gaseous GaEtCl, name: chloro(ethyl)gallium by ωB97M-V//ωB97X-D3(BJ) → Ga 4p share of the orbital emptied by vertical ionization 28 %, Ga 4s share of the orbital emptied by vertical ionization 27 %, C 2p share of the orbital emptied by vertical ionization 20 %, Cl 3p share of the orbital emptied by vertical ionization 11 %, share of the orbital emptied by vertical ionization that lies outside the free atoms' occupied shells 7 %, root-mean-square radius of the orbital emptied by vertical ionization 2.0 Å
gaseous GaH2(OH2), name: aquadihydridogallium by ωB97M-V//ωB97X-D3(BJ) → Ga 4p share of the orbital emptied by vertical ionization 55 %, Ga 4s share of the orbital emptied by vertical ionization 20 %, H 1s share of the orbital emptied by vertical ionization 17 %, share of the orbital emptied by vertical ionization that lies outside the free atoms' occupied shells 7 %, root-mean-square radius of the orbital emptied by vertical ionization 1.7 Å
gaseous GaMe2(NMe3), name: dimethyl(trimethylamine)gallium by ωB97M-V//ωB97X-D3(BJ) → Ga 4p share of the orbital emptied by vertical ionization 47 %, Ga 4s share of the orbital emptied by vertical ionization 22 %, C 2p share of the orbital emptied by vertical ionization 13 %, H 1s share of the orbital emptied by vertical ionization 6 %, share of the orbital emptied by vertical ionization that lies outside the free atoms' occupied shells 8 %, root-mean-square radius of the orbital emptied by vertical ionization 1.9 Å
gaseous Ga(NH3), name: amminegallium by ωB97M-V//ωB97X-D3(BJ) → Ga 4p share of the orbital emptied by vertical ionization 94 %, share of the orbital emptied by vertical ionization that lies outside the free atoms' occupied shells 6 %, root-mean-square radius of the orbital emptied by vertical ionization 2.1 Å
gaseous GaMe(SMe), name: (methanethiolato)(methyl)gallium by ωB97M-V//ωB97X-D3(BJ) → Ga 4p share of the orbital emptied by vertical ionization 33 %, Ga 4s share of the orbital emptied by vertical ionization 26 %, S 3p share of the orbital emptied by vertical ionization 17 %, C 2p share of the orbital emptied by vertical ionization 11 %, share of the orbital emptied by vertical ionization that lies outside the free atoms' occupied shells 8 %, root-mean-square radius of the orbital emptied by vertical ionization 2.0 Å
gaseous Ga(OH2), name: aquagallium by ωB97M-V//ωB97X-D3(BJ) → Ga 4p share of the orbital emptied by vertical ionization 94 %, share of the orbital emptied by vertical ionization that lies outside the free atoms' occupied shells 6 %, root-mean-square radius of the orbital emptied by vertical ionization 2.0 Å